Calculated properties

DD-RSH-CAM gives a Ge substitutional on Mo (Ge$_{\mathrm{Mo}}$) in α-MoTe$_2$ (remark: not converged with the cell's size) a (+1/0) CTL above the VBM of 0.26 eV, a (+1/0) CTL below the CBM of 0.88 eV, a (0/-1) CTL above the VBM of 0.60 eV and a (0/-1) CTL below the CBM of 0.54 eV.
r2SCAN with HSE06 band edges predicts that Bi incorporated on the Al sublattice in Ga<sub>3</sub>AlP<sub>4</sub> (P-43m) (an ordered alloy) (remark: spin-orbit coupling matters here, and is left out) has a (+2/+1) CTL above the VBM of 0.57 eV, a (+2/+1) CTL below the CBM of 1.72 eV, a (+1/0) CTL above the VBM of 1.20 eV and a (+1/0) CTL below the CBM of 1.09 eV.
DFT-HSE06 predicts that interstitial O in non-crystalline Ga-Zn oxide of metal ratio Ga:Zn = 5:1 (site where it relaxes to a peroxide ion in the 0 charge state, with one O coordinated to Ga at 1.92 and 2.02 Å and the other to Zn at 1.99 Å and Ga at 2.05 Å) (remark: a learned potential made the glass; not checked against measurements, and a related check on crystals missed; one site in one model) has a (0/-2) CTL above the VBM of 1.49 eV.
DD-r2SCAN gives the Y–Cu complex (Y$_{\mathrm{Hf}}$–Cu$_{\mathrm{i}}$) in baddeleyite-type HfO$_2$ (lowest-energy structure taken separately for each charge) (remark: not checked against measurements) a (+1/0) CTL above the VBM of 3.31 eV, a rate of change with pressure of E$_T$ − E$_V$ for the (+1/0) level of -17 meV/GPa and a d[E$_C$ − ε(+1/0)]/dP of 24 meV/GPa.
DFT-r2SCAN gives an additional magnesium atom in the amorphous Zn$_2$SiO$_4$ matrix (ensemble mean over amorphous models, lowest-energy site in each) (remark: not checked against measurements; a learned potential made the glass; charge or spin leaves the guest in some cells; a charge between them is left out, as it didn't stay on the guest) a (+2/0) CTL above the VBM of 2.35 eV.
HISS gives Fe on Ti's site in rutile TiO2 (P42/mnm) (net spin 4 μB at charge +2 and 3 μB at charge +1) (remark: one charge is never the lowest (negative U); the spin is unsure; depends on the cell's size; the host itself traps this carrier about as well; this method missed its lab check) a (+2/+1) CTL above the VBM of 0.86 eV and a (+2/+1) CTL below the CBM of 3.30 eV.
DFT-r2SCAN gives the P–Sn complex (P$_{\mathrm{In}}$–Sn$_{\mathrm{In}}$) in zinc-blende InP (lowest-energy structure taken separately for each charge) (remark: the pair may not be bound) a (+2/+1) CTL above the VBM of 0.44 eV, a rate of change with pressure of E$_T$ − E$_V$ for the (+2/+1) level of -17 meV/GPa and a d[E$_C$ − ε(+2/+1)]/dP of 103 meV/GPa.
HISS gives Mg on Si's site next to Ti on Si's site in beta-Si3N4 (P63/m) (net spin 1 μB at charge +1 and 0 μB at charge 0) (remark: this method missed its lab check) a (+1/0) CTL above the VBM of 0.61 eV and a (+1/0) CTL below the CBM of 6.01 eV.
r2SCAN with HSE06 band edges predicts that Co on Zn's site in Zn4SeS3 (P-43m) (an ordered alloy) (remark: not converged with the cell's size; less sure for a partly filled d or f shell; a charge may not be stable; the host's gap may be too narrow; this method missed its lab check) has a (+1/0) CTL above the VBM of 0.03 eV and a (+1/0) CTL below the CBM of 3.00 eV.
r2SCAN+rVV10 with HSE06 band edges gives Si on S's site in galena (PbS) (Fm-3m) (remark: spin-orbit coupling matters here, and is left out; this method missed its lab check) a (-1/-2) CTL above the VBM of 0.16 eV and a (-1/-2) CTL below the CBM of 0.65 eV.
DFT-HSE06 predicts that the C–C complex (C$_{\mathrm{i}}$–C$_{\mathrm{i}}$) in 4H-CSi (total magnetic moment 0 μB for q = +2 and 1 μB for q = +1) has a (+2/+1) CTL above the VBM of 0.33 eV and a (+2/+1) CTL below the CBM of 2.81 eV.
DFT-r2SCAN gives Mg on C's site next to interstitial C in C (Fd-3m) (in its lowest form at each charge) a (-1/-2) CTL above the VBM of 3.92 eV, a rate of change with pressure of E$_T$ − E$_V$ for the (-1/-2) level of 2 meV/GPa and a d[E$_C$ − ε(-1/-2)]/dP of 3 meV/GPa.